B3LYP-D4/C-PCM with 12 explicit outer waters predicts that [Au(C3H2O4)2]- (solvent: water) (square planar, singlet, ligand bound by 4 carboxyl O; ligand, in any protonation state: malonate) has a mean bond length from Au to the ligand's carboxyl O of 1.997 Å, a number of hydrogen bonds donated to the outer waters of 0.00 and a number of hydrogen bonds accepted from the outer waters of 7.